With r2SCAN-D4//ωB97X-D3(BJ), we obtain for the gas-phase dissociation ZrCpMe → ZrCp + CH3 (remark: not checked against measurements; a ground state's spin is unsure) a bond dissociation energy at 0 K of 2.83 eV.

With PBEsol ΔSCF on r2SCAN geometries, we obtain for C on Si's site in beta-Si3N4 (space group P63/m) (charge 0, atom: N with 1 C at 1.52 Å and 2 Si at 1.76 to 1.77 Å, 1.5 Å from the defect) (remark: such values missed their lab check) a core-level N 1s binding-energy shift (relative to the same site in the perfect crystal) of 0.54 eV and a core-level N 1s binding-energy shift (relative to the mean over N's sites in the perfect crystal) of 0.25 eV.

With r2SCAN on r2SCAN+rVV10 geometries, we obtain for a surface Zn atom (bonded to 3 O, and to O of the adsorbate; 1.6 Å below the adsorbate-free surface's top heavy atom) beside intact adsorbed H2O on bare a-InGaZnO4 (surface concentration Γ = 0.86 nm⁻²) (remark: one small patch, and a learned potential made the glass; at best metastable, as a reacted form is lower) a Bader charge of Zn (ground state) of 1.32 e and a Bader charge of Zn (with the core hole, counting its charge) of 1.92 e.

Calculations on C in bcc W (at the Σ7 (321)[-111] STGB) (interstitial, 1.06 solute atoms/nm²) with PBEsol with spin–orbit coupling + Landauer transport (remark: the same calculation in r2SCAN missed its lab check on pure metals' clean boundaries; may not be converged) yield a specific resistance added to the clean boundary's of 0.020 fΩ m², a specific resistance of 1.30 fΩ m², a mean electron reflection probability of 50.3 % and a Landauer conductance per area of 0.3860 ×10¹⁵ S/m².

Calculations on one lithium atom on an unsupported, defect-free monolayer of 1T-HfS2 (in its adsorbed configuration) with r2SCAN+rVV10 (remark: the spin state depends on the k-mesh) yield a Hirshfeld moment of Li of 0.00 μB and a net spin moment of 1 μB.

Calculations on HCl-treated amorphous Al2O3 (bare before treatment, 0.9 HCl/nm² adsorbed) (simulation cell with a 1.11 nm² cross-section parallel to the surface) with r2SCAN+rVV10 (remark: a rebuilt layer, which a real surface needn't reach; one patch of a glass that a learned potential made) yield a mean Bader charge before the modification (surface O bonded to 1 H of the added atoms) of -1.68 e, a mean Bader charge after the modification (surface O bonded to 1 H of the added atoms) of -1.48 e, a mean length of the intact back bonds to Al before the modification (surface O bonded to 1 H of the added atoms) of 1.719 Å and a mean length of the intact back bonds to Al after the modification (surface O bonded to 1 H of the added atoms) of 1.856 Å.

Calculations on a Ga atom (neighbours O at 1.80, 1.88 and 1.88 Å; nearest metal Ga at 2.67 Å; 1.84 Å from the defect) with the most spin in its sphere at an O vacancy holding one H (charge 0; as H on metal; the missing O was bonded to 3 Ga; nearest metals Ga at 1.5 Å, Ga at 1.8 Å, Ga at 2.1 Å, Ga at 3.2 Å and Ga at 3.7 Å) in amorphous GaZnO_x (Ga/Zn = 5/1) with HSE06 on r2SCAN geometries (remark: a learned potential made the glass; this form is never the stable one in HSE06) yield a net s spin on the atom (in its PAW sphere) of 0.086 electrons, a net p spin on the atom (in its PAW sphere) of 0.110 electrons and a net d spin on the atom (in its PAW sphere) of 0.013 electrons.

With HSE, we obtain for missing O atom near the interface of amorphous ZrO2 with amorphous SiO2 (interface 1, depth 3.1 Å into a-SiO2, first shell of 2 Si, Fermi energy at the a-ZrO2 VBM, molecular O2 as reference) (remark: one site in one model; not checked against measurements) a formation energy (charge +2) of 0.31 eV, a formation energy (charge +1) of 3.62 eV and a formation energy (charge 0) of 6.02 eV.

With ωB97M-V//r2SCAN+rVV10, we obtain for the reaction SiMe2(nBu)(NMe2) → SiC8H21N(H)* (in which the surface's O-H bond parts, with what it took from the surface in brackets; SiMe2(nBu)(NMe2) = butyl(dimethylamino)dimethylsilane) on amorphous SiO2 with 4.1×10¹⁴ OH/cm² (cell footprint 1.45 nm²) (remark: not checked against measurements; one patch of a glass that a learned potential made; the slab has a lower form) a reaction energy (from the separated reactants to the adsorbed products) of -1.50 eV.

Calculations on the process SnH3I(g) + e⁻ → SnH3(g) + I⁺(g) + 2e⁻ with PBE0-D3(BJ)//ωB97X-D3(BJ) (remark: not checked against measurements) yield a thermochemical threshold energy at 0 K of 13.14 eV.

With harmonic transition-state theory on rev-vdW-DF2, we obtain for the reaction SiBr2Cl2* → SiBr2Cl* + Cl* on Si-terminated TaSi2(10-12) (remark: this method missed its lab check on barriers) a log10 of the forward rate constant in s⁻¹ (200 °C) of 6.3, a log10 of the forward rate constant in s⁻¹ (300 °C) of 7.3, a log10 of the forward rate constant in s⁻¹ (400 °C) of 8.1, a log10 of the backward rate constant in s⁻¹ (300 °C, per site at unit coverages) of -3.4 and a log10 of the reaction probability per collision from the gas (300 °C) of -5.9.

With rev-vdW-DF2, we obtain for CH3CH2CH2CH adsorbed on Ru(0001) (remark: this method missed its lab check) a formation energy (against CH4(g) and H2(g)) of 2.00 eV.

Calculations on substitutional Sc on the Mo site at the maximum of the generalized stacking fault energy (GSFE) curve for 1/2[11-1] slip on the (112) plane in Mo (space group Im-3m) with r²SCAN (remark: not checked against measurements; the reference site may not be converged) yield a segregation energy (on the site nearest the fault plane, negative if bound) of -0.315 eV.

Calculations on the aqueous cleavage of the Sn-O bond of Sn(CH3)(OH)2-OSn(OH)2CH3 (a cluster model of a tin-oxo resist) by H2PO4⁻ (3 added explicit waters, c(etchant) = 1 mol/L, via initial addition of the new group to the metal) with ωB97M-V/SMD//B3LYP-D4 (remark: this method missed its lab check; the vibrations don't confirm a saddle; includes the metal's uptake of water; the metal may hold too few waters; forms with a further bridge, which can be much lower, were left out) yield an electronic energy of the first transition state relative to the separated reactants (Sn-O forms) of -76.0 kJ/mol.

With scalar-relativistic MP2, we obtain for a pair of neutral Ar and Pt atoms in vacuum (state: lowest found, energy reference: free atoms) (remark: not checked against measurements) an interaction energy (0.4 Å apart) of 3774.2 eV, an interaction energy (0.45 Å apart) of 2665.2 eV, an interaction energy (0.5 Å apart) of 1927.0 eV, an interaction energy (0.6 Å apart) of 1077.4 eV, an interaction energy (0.7 Å apart) of 636.7 eV and an interaction energy (0.8 Å apart) of 379.3 eV.

Calculations on a molybdenum substitutional on gallium (Mo_Ga) in GaAs (defect charge -1, carrier-phonon scattering not included) with HSE06 (partly with r2SCAN force constants) + T-matrix and Boltzmann transport (remark: the same calculation in r2SCAN missed its lab check on dopants that give free carriers; the defect's scattering is probably a little low; the change in the bonds probably reaches beyond the atoms calculated; from a small supercell, whose images affect the defect strongly) yield a lattice thermal conductivity at 300 K (1e17 defects/cm³) of 46.2 W/(m K), a lattice thermal conductivity at 300 K (1e18 defects/cm³) of 46.1 W/(m K), a lattice thermal conductivity at 300 K (1e19 defects/cm³) of 45.1 W/(m K), a lattice thermal conductivity at 300 K (1e20 defects/cm³) of 38.3 W/(m K) and a lattice thermal conductivity at 300 K (1e21 defects/cm³) of 21.0 W/(m K).